Calculated properties

## C<sub>25</sub>Hf<sub>5</sub>NZr<sub>20</sub> (I4), nonmagnetic calculation
r2SCAN meta-GGA results
formation energy: -0.95 eV per atom

## ordered Mg<sub>0.5</sub>Hg<sub>0.5</sub>Te (R3m)
r2SCAN+rVV10 results
formation energy: -0.59 eV per atom

## SrInBi (Pnma)
r2SCAN+rVV10 results
formation energy: -0.72 eV per atom

## CuGe<sub>3</sub>V<sub>12</sub> (Pmmm)
DFT (PBEsol) results
formation energy: -0.27 eV per atom

## Al2SnTe (P-4m2)
r2SCAN+rVV10 results
formation energy: -0.12 eV per atom

## Co<sub>4</sub>GaTi<sub>3</sub> (R-3m)
r2SCAN meta-GGA results
formation energy: -0.46 eV per atom

## BeCd<sub>11</sub>Hg<sub>12</sub>O<sub>24</sub> (C2/m)
r2SCANh results
formation energy: -0.85 eV per atom

## Ag<sub>2</sub>Te<sub>3</sub>Ti (C2/m)
r2SCAN+rVV10 results
formation energy: -0.41 eV per atom

## Pb<sub>3</sub>S<sub>4</sub>Sr (R-3m)
r2SCAN+rVV10 results
formation energy: -1.12 eV per atom

## Ti3TaAl2C2 (P3m1)
r2SCAN+rVV10 results
formation energy: -0.77 eV per atom

## CdKLiO<sub>2</sub> (C2/m)
r2SCAN meta-GGA results
formation energy: -1.49 eV per atom

## ilmenite-type MgO<sub>3</sub>Ti
r2SCAN+U results
formation energy: -3.25 eV per atom
experiment: formation enthalpy -1576.2 kJ/mol, or -3.2672 eV/atom

## Ba2YNbO6 (Fm-3m)
r2SCAN meta-GGA results
formation energy: -3.40 eV per atom

## Ba<sub>2</sub>O<sub>9</sub>V<sub>5</sub> (P4/mmm), nonmagnetic calculation
r2SCAN meta-GGA results
formation energy: -2.70 eV per atom

## GaNSnSr<sub>2</sub> (P2<sub>1</sub>/m)
r2SCAN meta-GGA results
formation energy: -0.78 eV per atom

## Tl4SiS4 (Cc)
r2SCAN meta-GGA results
formation energy: -0.64 eV per atom

## GeNa<sub>2</sub>Pt<sub>2</sub> (P-3m1)
optB86b-vdW results
formation energy: -0.27 eV per atom

## Be<sub>2</sub>CuGaS<sub>4</sub> (I-42m)
HSE06 hybrid DFT results
formation energy: -0.93 eV per atom

## AlTa<sub>3</sub> (Cmcm)
r2SCAN meta-GGA results
formation energy: -0.19 eV per atom
experiment: AlTa3 (phase not stated): formation enthalpy -37.2 kJ/mol (298 K, Knudsen effusion mass spectrometry)

## CaMgPt2P2 (Pmc21)
r2SCAN meta-GGA results
formation energy: -1.08 eV per atom

## K2AuBi (Cmcm)
r2SCAN meta-GGA results
formation energy: -0.53 eV per atom

## Ag<sub>32</sub>MoSe<sub>32</sub>Sn<sub>7</sub> (Cm)
r2SCAN+rVV10 results
formation energy: -0.19 eV per atom

## CuAg24Sn7 (Imm2)
r2SCAN meta-GGA results
formation energy: 0.03 eV per atom

## Co<sub>7</sub>Ge<sub>6</sub>Sc<sub>4</sub> (Im-3m)
r2SCAN meta-GGA results
formation energy: -0.54 eV per atom

## F<sub>6</sub>GaGd (R-3)
r2SCAN meta-GGA results
formation energy: -3.60 eV per atom

## K3GaV2O8 (P-3m1)
r2SCAN+rVV10 results
formation energy: -2.47 eV per atom

## MgS<sub>4</sub>Sm<sub>2</sub> (Fd-3m)
r2SCAN meta-GGA results
formation energy: -2.14 eV per atom

## In<sub>26</sub>N<sub>27</sub>Pd (F-43m)
HSE06 hybrid DFT results
formation energy: 0.16 eV per atom

## CMg<sub>2</sub>Ni<sub>4</sub> (I4<sub>1</sub>/amd)
r2SCAN meta-GGA results
formation energy: -0.12 eV per atom

## La<sub>4</sub>NiO<sub>18</sub>Si<sub>5</sub> (P1)
r2SCAN0 results
formation energy: -3.12 eV per atom

## ordered Cd<sub>0.8</sub>Zn<sub>0.2</sub>S (I-4m2)
r2SCAN+rVV10 results
formation energy: -0.81 eV per atom

## FeGd<sub>3</sub>O<sub>6</sub> (Cmc2<sub>1</sub>)
r2SCAN meta-GGA results
formation energy: -3.24 eV per atom